compound & space group & system & theory & remark & result \\
\hline
hydroxylated monoclinic ZrO$_{2}$ (-111) facet with 4.5 μ-OH groups per nm² & - & N atom (in C9H17N2O3Zr; bonded to 2 C and Zr, and to Zr of the surface; one of 2 alike) of the adsorbed product of the step O-Zr(C5H5)(NMe2)2* + O3 → O-Zr(C5H5)(NMe2)(NMeCH2-OOOH)* (earlier: ZrCp(NMe2)3 binds at O-H and loses NMe2 as HNMe2), adsorbed at an areal density of 0.75/nm² & PBEsol ΔSCF on r2SCAN+rVV10 geometries & not checked against measurements; the product may have lower forms & core-level N 1s binding-energy shift (relative to N bonded to 2 C and Zr in gaseous ZrCp(NMe2)3, a mean over 3 such atoms) -0.11 eV \\
W$_{2}$C (ditungsten carbide) & P-31m, #162 & point defect Li$_{W}$, chemical-potential range limited by precipitation of the pure elements or by vacancies forming spontaneously, without other compounds as competing phases & RPBE on r2SCAN geometries & not checked against measurements & solution energy (W-rich, Li from bulk Li) -0.16 eV; solution energy (C-rich, Li from bulk Li) -0.21 eV \\
O-modified Ru(10-10) (13.1 O nm⁻² added to the bare surface) & - & recoil ejection of O from the surface, O recoil perpendicular to and away from the surface, outermost site, 2 O–Ru surface bonds, cell area 0.92 nm², 0 K & PBEsol on r2SCAN geometries & the same calculation in r2SCAN missed its lab check on differences between elements' cohesive energies & frozen-atom removal energy (to take neutral O far away with every atom frozen) 5.62 eV \\
NbAs (niobium arsenide) & I4$_{1}$md, #109 & freestanding 2.95 nm thick membrane with (001) surface orientation, made, asymmetric slab of 20 atomic layers, ordered N adlayer (8.3 atoms/nm²) on the Nb-terminated top surface, 300 K, transport along the lower-conductivity in-plane <100> direction & PBEsol on rescaled r2SCAN geometries & not checked against measurements & ballistic conductance per width 7.63 G₀/nm; ballistic conductance per cross-sectional area 0.202 ×10¹⁵ S/m²; ratio to the bulk's ballistic conductance per area 3.72; ratio to the bulk's conductivity (at the same constant relaxation time) 3.04; ratio to the clean film's ballistic conductance (along the same crystal direction) 0.858 \\
lone B adatom on an octahedrally coordinated (1T) SnS$_{2}$ monolayer & - & - & HSE06//r2SCAN+rVV10 & the same calculation in r2SCAN+rVV10 missed its lab check on barriers; the program warned about an electronic state; may depend on the cell and k-mesh & hopping diffusion barrier in the easiest direction 2.299 eV \\
vacancy-compensated Pr-doped Pca2₁ Hf$_{0.5}$Zr$_{0.5}$O$_{2}$, Pr on 18.8% of cation sites and vacancies on 4.69% of O sites & - & fully relaxed, single Hf$_{13}$Zr$_{13}$Pr$_{6}$O$_{61}$ SQS & r2SCAN+rVV10 & not checked against measurements; the polar phase is strongly distorted & mean optical permittivity 4.75 \\
inward transport of atomic nitrogen at the Al$_{3}$Ti (110) facet terminated by aluminum & - & initial state: most stable surface site, final state: most stable subsurface site down to 2.15 Å, moving atom: the most weakly adsorbed of 4 N per cell (5.7 nm⁻²), others remain adsorbed & r2SCAN+rVV10 + harmonic transition-state theory on rescaled rev-vdW-DF2 geometries and vibrations & not checked against measurements & log10 of the rate constant in s⁻¹ (200 °C) 7.7; log10 of the rate constant in s⁻¹ (300 °C) 8.6; log10 of the rate constant in s⁻¹ (400 °C) 9.2 \\
Be at the Σ3 (111)[1-10] symmetric tilt grain boundary in fcc Cu & - & most stable site, one solute atom per 0.66 nm² & r2SCAN & - & shortest Be-Cu distance from the solute 2.49 Å; Voronoi volume of the Be solute 11.0 Å³ \\
pristine GaN(10-10) & - & Cl atom (bonded to Cl, and to Ga of the surface) of intact adsorbed Cl2, adsorbed at an areal density of 1.01/nm² & r2SCAN ΔSCF on r2SCAN+rVV10 geometries & not checked against measurements; at best metastable, as a reacted form is lower & initial-state part of the Cl 2p3/2 shift (relative to Cl bonded to Cl in gaseous Cl2) -0.16 eV \\
chlorinated monoclinic HfO2(-111), with 9.2 Cl per nm² & - & reaction Hf(CH3COO)* + 3 Cl* → Hf vacancy + HfCl3(CH3COO)(g) at a top Hf atom (originally bonded to 4 O and 3 Cl), 1.31 nm² cell & r2SCAN+rVV10 & not checked against measurements; includes the strain of a crowded layer; may include a rearrangement of the surface & desorption energy of the etch product 2.43 eV \\
HF/anatase-TiO$_{2}$(001) (coverage 10.9 nm⁻², clean starting surface) & - & lateral cell area of 1.28 nm² & HSE06//r2SCAN+rVV10 & a rebuilt layer, which a real surface needn't reach; the starting surface has a lower form & highest occupied level of the slab's upper half (relative to vacuum) -9.40 eV; lowest unoccupied level of the slab's upper half (relative to vacuum) -5.68 eV \\
H interstitial in low-density amorphous InGaZnO$_{4}$ (5.53 g/cm³) & - & independent structural model 4 with 168 atoms & HISS + transition-state theory with r2SCAN prefactors & a learned potential made the glass; the activation energy is too high, to judge by measurements; corrected for the glass's own relaxation & log10 of the defect's diffusivity in cm²/s (charge +1, at 100 °C) -22.0; log10 of the defect's diffusivity in cm²/s (charge +1, at 200 °C) -17.4; log10 of the defect's diffusivity in cm²/s (charge +1, at 300 °C) -14.4; log10 of the defect's diffusivity in cm²/s (charge +1, at 400 °C) -12.3 \\